PBEsol ΔSCF on r²SCAN+rVV10 geometries gives a surface Ti atom (bonded to 7 Si, and to F of the adsorbate; level with the adsorbate-free surface's top heavy atom) beside reacted SF4 (split into S (on Si and Ti), 3 × F (on Ti) and F (on Si and Ti)) on bare C54-TiSi2(001) (coverage 0.64 per nm²) (remark: its lab check passed, but had no case like this; the thin slab distorts; the surface is metastable, as it has a lower form; its calibration, in a metal, may not carry over; other products may be lower) a Ti 2p3/2 binding energy (referenced to the Fermi level, calibrated to one measured line) of 453.86 eV.
rev-vdW-DF2 predicts that the transition state for diffusion of O into the Mo/Si-terminated tetragonal MoSi2(110) surface (oxygen coverage 1.9 nm⁻², connecting the most favorable sites on the surface and at most 2.15 Å beneath it) has a h_O above the clean-surface top atomic plane of -0.12 Å, a d_min(O–Si) of 1.74 Å and a Bader charge on O of -1.31 e.
r²SCAN on HSE06 geometries gives Ti_Mg in MgO [Fm-3m] (charge 0, spin 1, about C2h symmetry, nucleus: O with 5 Mg at 2.07 to 2.12 Å and 1 Ti at 2.14 Å, 2.14 Å from the atom with the most spin, mean of 4 alike) a ¹⁷O nuclear quadrupole coupling e²Qq/h of 0.51 MHz and a ∫(ρ↑ − ρ↓) dV over the atom's Voronoi cell of 0.034 electrons.
optB88-vdW//rev-vdW-DF2 predicts that the reaction Si2Cl6* → 2 SiCl3* on Si-terminated PtSi(011) (axes b < a < c) precovered with 3.8 PF3 per nm² (slab cell with a surface area of 1.58 nm²) (remark: the same calculation in rev-vdW-DF2 missed its lab check on clean surfaces' barriers; the layer has a lower arrangement that the search missed; the surface itself rearranges; only an estimate, as no saddle converged; the clean surface's value is doubtful; it binds differently on the clean surface) has a change in apparent activation energy relative to the clean surface, both measured from the gas phase of 0.38 eV.
r²SCAN+rVV10 gives the etch reaction CaF2(s) + TMEDA(g) → CaF2(TMEDA)(g) (TMEDA = tetramethylethylenediamine) of bulk CaF2 [Fm-3m] an overall reaction energy per removed atom of 2.88 eV.
HSE06 predicts that O interstitial near the amorphous SiO2/amorphous InGaZnO4 interface (1.2 Å into the amorphous InGaZnO4 from interface 1, bonded to 1 In + 1 O at charge +2, bonded to 2 Ga + 1 In at charge -2) (remark: one site in one model) has a total spin magnetisation in charge state -1 of 1 μB, a length of the shortest bond formed by the O atom, with Ga, charge state -1 of 1.827 Å, a Q(O) from IAO analysis, charge state -1 of -0.62 e and a largest local magnetic moment by Hirshfeld analysis, on O, charge state -1 of 0.48 μB.
r²SCAN predicts that an O atom (bonded to 2 In, 1 Ga and 1 Zn; 3.78 Å from the defect) at an O vacancy (charge 0; the missing O was bonded to 3 In; nearest metals In at 1.5 Å, In at 2.3 Å, In at 2.8 Å, In at 3.8 Å and In at 3.9 Å) in amorphous multicomponent oxide with In, Ga and Zn cations in a mole ratio of 4:1:1 (remark: not checked against measurements; a learned potential made the glass; includes a lasting rearrangement of the glass; with the core hole its sign may differ) has an initial-state contribution to the O 1s binding energy shift from the average over O atoms in the defect-free film of -0.08 eV and an initial-state contribution to the O 1s binding energy shift, referenced to the same atom with no defect present of 0.01 eV.
PBEsol gives the band of the antisymmetric deformation of CH3 bonded to Si (4 modes per cell) at the reacting site before the step O-H* + SiMe3(NMe2) → O-SiMe3* + HNMe2 on α-cristobalite SiO2(101) with 2.4 OSiMe3 and 2.4 OH per nm² (1.6 nm² cell) (remark: not checked against measurements; one of several forms of this termination; rough, from few k-points) an infrared intensity per cell, sum of the two in-plane polarizations of 9.3 km/mol.
r²SCAN+rVV10 gives the reaction Ti(NMe2)4 → Ti(NMe2)3* + NMe2* (dissociative adsorption) on clean (111) surface of Pt (in-plane supercell area 1.07 nm²) (remark: its electronic state is in doubt; other bonds change too; the saddle covers only a later part of the step) a zero-point correction to E_a from the adsorbed state of -0.02 eV and a zero-point energy correction to the transition-state energy relative to the separated reactants of 0.00 eV.
PBE0-D3(BJ)/SMD//B3LYP-D4 gives the aqueous cleavage of the Ta-O bond of TaO(OH)2-OTaO(OH)2 (a cluster model of Ta2O5) by H3PO4 (no further explicit waters, etchant at 1 mol/L, an alternative to the lowest path found, a path on which the metal first binds the new group) (remark: this method missed its lab check; the metal has fewer neighbors than in many solids, so may react far more easily than its film; the metal may hold too few waters; ωB97M-V's barriers on metals are below measured ones; forms with a further bridge, which can be much lower, were left out) a Gibbs free energy barrier at 25 °C (largest rise from the reactants or any preceding minimum) of 69.8 kJ/mol.
HSE06 + one-dimensional multiphonon theory gives the Na_i-Zn_Si associate in diamond cubic Si [Fd-3m] (net magnetization 1 μB (q = 0), 0 μB (q = -1)) (remark: from an extrapolated curve; other routes probably dominate; such values missed their lab check badly, and real capture can be far faster) a direct multiphonon-emission cross section for conduction-band electron capture at room temperature, q = 0 of 4.4e-20 cm², a direct multiphonon-emission cross section for conduction-band electron capture at 150 K, q = 0 of 1e-22 cm², a direct multiphonon-emission cross section for conduction-band electron capture at 450 K, q = 0 of 8.9e-19 cm², a C_n (300 K, direct multiphonon capture, defect charge q = 0 before capture) of 9.1e-13 cm³/s and a local Arrhenius activation energy of the electron-capture cross-section σ_n at about 300 K, trap charge 0 before capture of 0.21 eV.
PBE0-D3(BJ)/SMD//B3LYP-D4 gives H3O⁺-assisted hydrolysis of InCl2(H2O)–NHIn(OH)2(H2O) (a cluster mimicking InN) at the In–N bond in water (with 3 extra water molecules treated explicitly, 1 mol L⁻¹ etchant, via hydrolysis) (remark: this method missed its lab check; the metal has fewer neighbors than in many solids, so may react far more easily than its film; the metal may hold too few waters; ωB97M-V's barriers on metals are below measured ones; forms with a further bridge, which can be much lower, were left out) a Gibbs free energy barrier at 25 °C (largest rise from the reactants or any preceding minimum) of 65.5 kJ/mol and a log₁₀(k_TST/s⁻¹) per bond (25 °C, [etchant] = 1 M) of 1.3.
HSE06 gives the F_O-Al_Si associate in ZrSiO4 [I41/amd] (charge -1, spin 1/2, about Cs symmetry, nucleus: Al with 3 O at 1.70 to 1.71 Å and 1 F at 1.74 Å, part of the defect, 3.86 Å from the atom with the most spin) (remark: the sign means little, as η is near 1) an aluminum-27 nuclear quadrupole coupling eQV_zz/h of 14.7 MHz and an electric field gradient asymmetry parameter of 0.90.
one-shot HSE06 on r²SCAN+rVV10 orbitals and geometries gives a substrate-free Hf0.5Zr0.5O2 film with a thickness of 8 cation layers, cut parallel to the (101) plane of the polar Pca21 crystal (c-axis polarization, alternating hafnium and zirconium planes, uptake of 2 H2O per face, negative face gaining 1 H⁺ from the positive face, both per 37 Å² cell) (remark: not checked against measurements; the bare film is only metastable) a cumulative H2O adsorption energy per cell on the initially bare film (negative if energetically favoured) of -7.217 eV.
PBE0-D3(BJ)//ωB97X-D3(BJ) predicts that the product complex of the gas-phase protolysis MoH(O)2Br + H2 → MoH2(O)2 + HBr (singlet) (remark: not checked against measurements) has a H_rel (298 K, separated reactants as zero) of 105.1 kJ/mol.
r²SCAN+rVV10 gives a Si atom (in a molecule with no bond to the surface; bonded to C and 3 Cl) of intact adsorbed Si(nPr)Cl3 on bare Cu(111) slab (adsorbate coverage of 1.14 per nm²) (remark: at best metastable, as a reacted form is lower) a Si-C bond distance of 1.84 Å, a minimum Si–Cl bond length of 2.04 Å, a length of the longest silicon–chlorine bond of 2.06 Å and a z coordinate relative to the highest non-hydrogen atom of the slab without adsorbate of 3.8 Å.
PBEsol ΔSCF on r²SCAN geometries gives the Zr_Al-Zr_Al associate in alpha-Al2O3 [R-3c] (charge -2, atom: Zr with 6 O at 2.11 to 2.27 Å and 1 Zr at 2.49 Å, part of the defect) (remark: such values missed their lab check, which had only other elements) a Zr 3d core-level shift with respect to Zr_Al in the +1 charge state of -6.36 eV.
harmonic transition-state theory on optB88-vdW//rev-vdW-DF2 gives the reaction Al(iPr-amd)(C2H5)2* → Al(iPr-amd)(C2H5)* + C2H5* on Al/Cu-terminated η2-CuAl(001) (axes b < c < a) (iPr-amd: N,N'-diisopropylacetamidinate) (remark: the same calculation in rev-vdW-DF2 missed its lab check on barriers; the barrier may be too low, as DFT didn't follow the whole path) a lg(k_fwd/s⁻¹) at 200 °C of 10.8, a lg(k_fwd/s⁻¹) at 300 °C of 11.4, a lg(k_fwd/s⁻¹) at 400 °C of 11.7, a log10 of the reverse rate constant in s⁻¹ at 300 °C, per site at unit coverages of 0.4 and a log10 of the reactive sticking coefficient at 300 °C of 0.0.
HSE06 gives the Ta_Hf-Si_Hf associate in monoclinic HfO2 (q = 0, S = 1/2, approximately C1 symmetry) a total spin population on the Hf atoms of 0.04 electrons, a total spin population on the O atoms of 0.34 electrons, a total spin population on the Si atoms of 0.60 electrons and a total spin population on the Ta atoms of 0.01 electrons.
DD-PBE0 on HSE06 geometries gives the Na_Zn-Na_Zn associate in wurtzite ZnO (charge -1, spin 1/2, about Cs symmetry, nucleus: Na with 4 O at 2.14 to 2.27 Å, part of the defect, 2.27 Å from the atom with the most spin) (remark: the isotropic part lacks core polarization) an isotropic hyperfine constant A_iso of ²³Na of -5.41 MHz and a ²³Na axial hyperfine parameter b (with A∥ = a + 2b) of 4.12 MHz.
ωB97M-V/C-PCM//B3LYP-D4 predicts that the aqueous oxidation of the Si-Si bond of SiF3-SiH2PH2 (a cluster model of phosphorus-doped silicon) by H2O2 (3 more waters included explicitly, 1 mol dm⁻³ etchant, oxidation proceeds stepwise) (remark: this method missed its lab check) has a Gibbs free energy barrier at 25 °C (largest rise from the reactants or any preceding minimum) of 66.7 kJ/mol and a log₁₀(k_TST/s⁻¹) per bond (25 °C, [etchant] = 1 M) of 1.1.
r²SCAN ΔSCF on r²SCAN+rVV10 geometries gives a Ga atom (bonded to 3 N, and to O of the surface) of intact adsorbed Ga(NMe2)3 on amorphous InGaZnO4 with 6.9 OH groups/nm² (adsorbate coverage of 0.86 per nm²) (remark: its lab check passed, but had no case like this; one small patch, and a learned potential made the glass; the surface is metastable, as it has a lower form; its calibration, in a metal, may not carry over; a bond of the surface opens) a Ga 2p3/2 binding energy (referenced to the vacuum level of the adsorbate-free surface, calibrated to one measured line) of 1121.98 eV.
HSE06 predicts that Pt_i in monoclinic As2Se3 has a nearest-neighbour distance d_NN of Pt (neighbour: Se), charge +2 of 2.45 Å, a nearest-neighbour distance d_NN of Pt (neighbour: Se), charge 0 of 2.38 Å and a nearest-neighbour distance d_NN of Pt (neighbour: As), charge -2 of 2.40 Å.
ωB97M-V/SMD//B3LYP-D4 gives the aqueous cleavage of the Si-N bond of Si(NH2)(OH)2-NHSiH3 (a cluster model of silicon nitride) by H2PO4⁻ (3 further explicit waters, etchant at 1 mol/L, an alternative to the lowest path found, associative path) (remark: this method missed its lab check; ωB97M-V's Si-N barriers are far below those from measured etch rates) a Gibbs free energy barrier at 25 °C (largest rise from the reactants or any preceding minimum) of 39.0 kJ/mol.
ωB97X-D3(BJ) predicts that the pre-reactive complex for gas-phase ligand exchange between GaH2(CH3) and AlH3 to form GaH3 and AlH2(CH3) (S = 0) has a S − S(separated reactants) at 298 K and 1 bar of -150.0 J/(mol K), a d(Ga–Al) of the additional bond between the reactants of 2.58 Å, a Mayer bond order of the extra gallium–aluminum bond connecting the two reactant fragments of 0.36, a d(H–Al) of the additional bond between the reactants of 1.73 Å, a Mayer bond order of the extra hydrogen–aluminum bond connecting the two reactant fragments of 0.50 and an overall charge on the first reactant's atoms by Hirshfeld (stockholder) partitioning of 0.04 e.
PBEsol ΔSCF on r²SCAN+rVV10 geometries gives an N atom (bonded to 2 C and Si; accepting an H bond from O) of intact adsorbed SiH2(NEt2)2 on (-111)-oriented monoclinic ZrO2 after surface hydroxylation (4.5 × 10¹⁴ OH/cm² in bridging sites) (adsorbate coverage of 0.75 per nm²) (remark: its lab check passed, but had no case like this; a bond of the surface opens) a N 1s binding energy (referenced to the vacuum level of the adsorbate-free surface, calibrated to one measured line) of 403.05 eV.
detailed balance with unit sticking on r²SCAN+rVV10//rev-vdW-DF2 predicts that AlCp adsorbed on Al-terminated NiAl(100) (remark: the same calculation in rev-vdW-DF2 missed its lab check on binding energies; an adsorbate's ring lies on the surface, and has nearly left its metal) has a log10(k_des/s⁻¹) at 200 °C of -11.6, a log10(k_des/s⁻¹) at 300 °C of -6.4 and a log10(k_des/s⁻¹) at 400 °C of -2.8.
HSE06-D3(BJ)//r²SCAN+rVV10 gives the reaction O-H* + O-AlCl2* → (O)2AlCl* + HCl (later ligand exchange; following O-H* + AlCl3 → O-AlCl2* + HCl; the grafted Al is bonded to one O and one OH of the surface) on hydroxylated hexagonal La2O3(0001) surface with 10.0 OH/nm² (in-plane supercell area 1.20 nm²) (remark: r2SCAN+rVV10 missed its lab check on barriers; the initial surface has a lower form; the products lie above the transition state; the saddle covers only part of the step) a ΔE‡ of 0.25 eV.
RPBE gives diffusive transport of zirconium along the Rh(111)/TiN(111) coincidence interface (TiN terminated by Ti) (16:13 coincidence cell, rotation angle 13.9°, TiN strained by -0.4% and -0.4%) (remark: the same calculation in r2SCAN missed its lab check; an idealized interface) an energy of substitutional Zr above the most favourable Zr configuration there of 0.00 eV.
r²SCAN predicts that a Ga atom (bonded to 4 O; to 5 O without the defect; 2.24 Å from the defect) at an O vacancy (charge +2; the missing O was bonded to 1 Ga and 3 Zn; nearest metals Zn at 2.2 Å, Ga at 2.2 Å, Zn at 2.2 Å, Zn at 2.6 Å and Ga at 3.2 Å) in amorphous multicomponent oxide with In, Ga and Zn cations in a mole ratio of 2:1:3 (remark: such values missed their lab check; a learned potential made the glass; includes a lasting rearrangement of the glass) has a ⁷¹Ga C_Q of 9.1 MHz and a quadrupolar asymmetry parameter η_Q of 0.69.
B2GP-PLYP-D3(BJ)//ωB97X-D3(BJ) gives the gas-phase ion-pair formation e⁻ + MgCl(NEtMe) → MgCl⁻ + NEtMe⁺ (rearranged) + e⁻ (remark: not checked against measurements) a thermochemical onset at 0 K of 6.60 eV.
TASK predicts that an O vacancy with added F near the interface of amorphous La2O3 on amorphous SiO2 (3.1 Å into the amorphous La2O3 from interface 1) (remark: one site in one model; the glass itself may hold the carrier; the same calculation in HSE06 missed its lab check) has an E_t − E_v (+1/0), a-La2O3 of 3.86 eV and an E_t − E_v (0/-1), a-La2O3 of 4.14 eV.